SevenNet-l3i5 (machine-learned potential) gives LiSr$_{3}$NbO$_{6}$ (R-3c) a Hill shear modulus of 45.37 GPa, an aggregate Young's modulus Y (VRH) of 116.5 GPa, a C11 of 161.6 GPa, a C12 of 74.83 GPa, a C13 of 43.42 GPa and a C33 of 165.2 GPa. SevenNet-0 (machine-learned potential) gives ordered Sn$_{0.5}$Si$_{0.5}$O$_{2}$ (F-43m) a Hill shear modulus of 23.74 GPa, an aggregate Young's modulus Y (VRH) of 66.10 GPa, a C11 of 118.5 GPa, a C12 of 93.63 GPa, a C44 of 36.57 GPa and a ν$_{VRH}$ of 0.392. In experiments on Ge (Fd-3m), the shear modulus is 56.4 GPa (treated as isotropic solid), the Young's modulus is 132 GPa, the C11 is 128.53 GPa (single crystal, 293 K, high purity), the C12 is 48.3 GPa (single crystal, 298 K), the C44 is 68.16 GPa and the Poisson's ratio is 0.279. GFN1-xTB (tight binding) predicts that diamond-cubic Ge (Fd-3m) has a Hill shear modulus of 32.80 GPa, an aggregate Young's modulus Y (VRH) of 85.02 GPa, a C11 of 104.0 GPa, a C12 of 52.16 GPa, a C44 of 38.42 GPa and a ν$_{VRH}$ of 0.296. GFN1-xTB (tight binding) predicts that Pb4HgSeTe4 (R3m) has a Hill shear modulus of 40.51 GPa, an aggregate Young's modulus Y (VRH) of 105.5 GPa, a C11 of 136.8 GPa, a C12 of 46.13 GPa, a C13 of 79.24 GPa and a C33 of 118.0 GPa. PET-OMat-S (machine-learned potential) gives HfZr$_{6}$RuN$_{8}$ (P2/m) a Hill shear modulus of 128.1 GPa, an aggregate Young's modulus Y (VRH) of 326.2 GPa, a ν$_{VRH}$ of 0.274, a polycrystalline longitudinal elastic wave velocity v$_{l}$ of 7.047 km s⁻¹, an isotropic aggregate V$_{S}$ of 3.935 km s⁻¹ and an elastic-constant Debye temperature T$_{D}$ of 573.2 K. MACE-MPA-0 (machine-learned potential) predicts that Ba$_{2}$RuNbO$_{6}$ (P4/mmm) has a Hill shear modulus of 70.70 GPa, an aggregate Young's modulus Y (VRH) of 184.1 GPa, a ν$_{VRH}$ of 0.302, a polycrystalline longitudinal elastic wave velocity v$_{l}$ of 6.112 km s⁻¹, an isotropic aggregate V$_{S}$ of 3.254 km s⁻¹ and an elastic-constant Debye temperature T$_{D}$ of 448.7 K. SevenNet-0 (machine-learned potential) gives RuCo$_{2}$Cu (Cm) a Hill shear modulus of 35.73 GPa, an aggregate Young's modulus Y (VRH) of 100.6 GPa, a ν$_{VRH}$ of 0.408, a polycrystalline longitudinal elastic wave velocity v$_{l}$ of 4.841 km s⁻¹, an isotropic aggregate V$_{S}$ of 1.907 km s⁻¹ and an elastic-constant Debye temperature T$_{D}$ of 281.6 K. PET-OMAD-S (machine-learned potential) predicts that Ti4MoAl3 (Cm) has a Hill shear modulus of 57.71 GPa, an aggregate Young's modulus Y (VRH) of 149.4 GPa, a ν$_{VRH}$ of 0.295, a polycrystalline longitudinal elastic wave velocity v$_{l}$ of 6.397 km s⁻¹, an isotropic aggregate V$_{S}$ of 3.450 km s⁻¹ and an elastic-constant Debye temperature T$_{D}$ of 457.2 K.